| crystal | symmetry | theory | atomic volume [A^3/atom] |
|---|---|---|---|
| InGaAlAs3 | #156 | LAK | 25.8 |